- methylated amorphous SiO2 (a model of SiOCH), with 2.8 Si-CH3 and 1.4 OH per nm², carrying the product of O-H* + Mo(NtBu)2(NMe2)2 → O-Mo(NtBu)2(NMe2)* + HNMe2, reaction Mo(NtBu)2(NMe2)* + H2 → MoH(NtBu)2* + HNMe2, 1.45 nm² supercell: r2SCAN+rVV10 (remark: one patch of a glass that a learned potential made; the reference surface relaxed to a lower form; the slab may have a lower form) H–N separation at the saddle point for the bond that forms 1.52 angstrom, Mo–H separation at the saddle point for the bond that forms 1.94 angstrom, transition-state distance of the cleaved H-H bond 0.90 angstrom, d$_{TS}$(Mo–N) of the bond cleaved in the reaction 2.12 angstrom, lower bound on the magnitude of the imaginary vibrational frequency at the transition state 917 cm^-1, ZPE(TS) − ZPE(separated reactants) 0.11 eV
- (010)-oriented β-Ga$_{2}$O$_{3}$ with a hydroxylated surface (5.8 terminal and 5.8 bridging OH/nm² before exchange) on which fluorine has displaced 5.8 OH/nm², 1.37 nm² surface cell: r2SCAN+rVV10 avg. Bader partial charge prior to modification, surface Ga binding 1 added F 1.97 e, mean net atomic charge (Bader) after modification, surface Ga with 1 added F neighbours 2.02 e, d$_{bb}$(Ga–O), mean over intact back bonds, before modification, surface Ga bonded to 1 added F 1.904 angstrom, average backbond length to O after the modification for surface Ga bound to 1 of the added F (intact backbonds only) 1.897 angstrom
- corundum (aluminum(III) oxide), substitutional P impurity at the O site, uncharged, 1 unpaired spin per defect, 1×10^20 defects per cm³, mean over directions: PBEsol (partly with r2SCAN force constants) + T-matrix and Boltzmann transport (remark: the same calculation in r2SCAN missed its lab check; leaves out scattering by the defect's spin or reorientation) phonon thermal conductivity degradation (T = 300 K) 25 %, defect-induced thermal resistivity at room temperature 9.0 m K/kW
- aqueous conversion of [Cu(CH5N)(H2O)3]⁺ (roughly seesaw, singlet, ligand bound by 1 amine N) to [Cu(CH5N)(H2O)2]⁺ (T-shaped, singlet, ligand bound by 1 amine N), balanced by liquid water; ligand, in any protonation state: methylamine: PBE0-D3(BJ)/SMD//B3LYP-D4 with no outer waters (remark: not checked against measurements) ΔG°(25 °C) -10.2 kJ mol⁻¹
- dissociative electron capture by gaseous WOCl$_{4}$(C$_{2}$H$_{4}$) to give WOCl$_{3}$(C$_{2}$H$_{4}$) + Cl⁻: r2SCAN-D4//ωB97X-D3(BJ) (remark: not checked against measurements) thermochemical threshold at 0 K -0.66 eV
- clean Ru(0001) surface, reaction Hf(OtBu)4 → C16H35HfO4* + H* (by C-H scission; Hf(OtBu)4 = tetrakis(tert-butoxo)hafnium) at a full inhibitor layer of butanethiol (bound by BuSH → C4H9S* + ½ H2; 5.7 per nm²), in-plane cell area 1.57 nm², pressure of the gas 10 Pa: transition-state theory on optB88-vdW//r2SCAN+rVV10 (remark: not checked against measurements; from a constrained structure, not a true saddle; the final products' energy is unknown; the inhibitors move aside, over an unknown barrier; with estimated vibrations) log10 of the net rate per site in s⁻¹ at 150 °C, ignoring competing reactions -51.0, log10 of the net rate per site in s⁻¹ at 250 °C, ignoring competing reactions -42.4, log10 of the net rate per site in s⁻¹ at 350 °C, ignoring competing reactions -36.5
- NbF$_{3}$* → NbF$_{2}$* + F* on the Si-terminated NbSi$_{2}$(10$\bar{1}$2) surface: r2SCAN+rVV10//rev-vdW-DF2 (remark: this method puts whole depositions too far uphill; the surface itself rearranges) surface reaction energy ΔE, each adsorbate in its own cell -0.22 eV
- amorphous InGaZnO4 of low density (5.24 g/cm³), Zn atom (bonded to 5 O at 2.00 to 2.27 Å) (the higher in coupling of 2 such), defect-free, quenched sample 6: DFT-r2SCAN (remark: such values missed their lab check; a learned potential made the glass) QCC C_Q for Zn-67 28.1 MHz, η (EFG) 0.28